{"formula": "LaPtO3", "sg": "P21/c", "xc": "r²SCAN", "ρ_calc [g/cm3]": 9.34, "decomposition energy (negative if stable) [meV/atom]": 50, "cohesive energy [eV per atom]": 5.82}